Computed values

In experiments on InP (F-43m), the thermal conductivity is 0.68 W/(cm K) (300 K, n-type). Within r2SCAN+rVV10, wurtzite indium phosphide (P63mc) (temperature: 300, grain: 2) is found to have a maximum directional lattice thermal conductivity at 300 K from the Boltzmann transport equation with r2SCAN of 59.84 W/m-K, an average lattice thermal conductivity κ_L at 300 K without isotope scattering (Boltzmann transport equation, r2SCAN) of 58.62 W/m-K, a proportion of heat-carrying phonon scattering due to four-phonon interactions in an r2SCAN BTE calculation at 300 K of 32.4 %, a MFP below which phonons contribute 50% of κ_lat at 300 K (r²SCAN, BTE) of 554.1 nm, a lattice thermal conductivity κ_a at 300 K from r2SCAN BTE calculations of 57.46 W/m-K and a κ_ph(300 K) parallel to b from the Peierls–Boltzmann equation at the r²SCAN level of 57.46 W/m-K.